Computed values

- (110)-oriented orthorhombic ordered BeGe0.4Si0.6N2 surface (Pna21): r²SCAN IP 5.22 eV
- (100)-oriented tetragonal ScHfVSiO8 surface (I-4m2): r²SCAN IP 7.49 eV
- (001)-oriented tetragonal KAg2SbS4 surface (I-42m): r²SCAN+rVV10 IP 5.39 eV
- (100)-oriented spinel ZnSc2Se4 surface: r²SCAN IP 5.84 eV
- (100)-oriented monoclinic Ba2SrAs2 surface (P21/c): r²SCAN IP 3.07 eV
- (211)-oriented cubic IrF3 surface (Im-3): r²SCAN+rVV10 IP 7.34 eV
- (0001)-oriented trigonal TlPt2Se3 surface (P-3m1): r²SCAN IP 5.14 eV
- (11-22)-oriented trigonal BiSiAsO6 surface (P312): r²SCAN IP 6.94 eV